DFT results

Crystal & Space group & Case & Theory & Calculated Eg (direct) [eV] \\
\hline
CsKSb2SSe3 & P1 & -0.75% biaxial strain in the (001) plane & DFT (PBEsol) & 1.527 \\